Crystal	Symmetry	System	Theory	Remark	Result	experimental value
CdCuSSe	No. 160	-	SevenNet-0 (machine-learned potential)	-	V/N 19.0 Å3/atom	-
GaLa2O6Sc	No. 148	on the lattice of La2GaAlO6	LDA	-	calculated smallest direct gap 4.656 eV	-
Al2CoCu	No. 160	+2% biaxial strain in the (10-10) plane	PBE	-	c lattice constant 25.19 Å; volumetric mass density 5.340 g/cm³; mean nearest-neighbour (NN) spacing 2.519 Å; minimum distance from Al to its nearest neighbors 2.456 Å; largest Al–ligand distance in the first coordination shell 2.910 Å; lattice strain perpendicular to the (10-10) planes -2.002 %	-
CNNbTa	No. 123	+2.4% biaxial strain in the (100) plane	revPBE	-	electronic density of states near the Fermi level (within about 0.2 eV) 0.404 states/eV per atom; mean Fermi velocity ⟨v_F⟩ 8.281 10⁵ m/s	-
1T-HfSe2	-	+3% biaxial strain in the (0001) plane	r²SCAN+rVV10	-	strain energy per atom 19.51 meV atom⁻¹; direction-averaged in-plane stress σ_ip (positive for tension) 4.000 GPa	-
Co3PtSi4	No. 146	-	PBEsol	-	volumetric mass density 8.703 g/cm³; mean nearest-neighbour (NN) spacing 2.350 Å; unit-cell parameter a 6.364 Å; c lattice constant 7.904 Å; Pt-site bond length averaged over the 13 nearest neighbours 2.617 Å	-
HfO6Pb2Zr	No. 123	-	PBEsol	-	ΔH_f -2.58 eV per atom	-
AuBr	-	two-dimensional structure	LDA	-	calculated smallest direct gap 1.825 eV	-
HORb	No. 63	+4.5% shear strain between [010] and [001]	HSE06@PBE	-	calculated smallest direct gap 4.989 eV	-
InGaAl2Sb4	P3m1	-3% biaxial strain in the (0001) plane, other dimensions held	PBEsol	-	direction-averaged in-plane stress σ_ip (positive for tension) -4.155 GPa	-
Ge8Si5Sn3	No. 8	Cm order with 29% unlike pairs	GFN1-xTB (tight binding)	-	energy per atom referenced to the Cm-ordered phase with 50% unlike pairs 20.13 meV atom⁻¹	-
CHf2Ta	No. 44	-	WC	-	electronic density of states near the Fermi level (within about 0.2 eV) 0.780 states/eV per atom; mean Fermi velocity ⟨v_F⟩ 2.795 10⁵ m/s	-
Mn2MoSi	No. 225	-	PET-OMat-S (machine-learned potential)	without LO-TO splitting	highest optical phonon frequency at Γ 320 cm⁻¹	-
Al3As2P	No. 156	-	r2SCAN	-	c13 39.74 GPa; c33 162.1 GPa; c44 41.55 GPa; Poisson's ratio ν_H in the Hill approximation 0.255; Vickers hardness predicted by an empirical model 7.114 GPa; polycrystalline longitudinal sound velocity 6.609 km/s	-
HfP2Sr	No. 166	at 1.5 GPa	WC	-	electronic density of states near the Fermi level (within about 0.2 eV) 0.155 states/eV per atom; mean Fermi velocity ⟨v_F⟩ 6.073 10⁵ m/s	-
zinc-blende InSb	-	+2% biaxial strain in the (111) plane	HSE06	doubtful: the gap is so narrow that the bands may be crossed or inverted	calculated bandgap energy 0.07 eV	unstrained InSb (sphalerite, F-43m): band gap 0.18 eV (at Γ)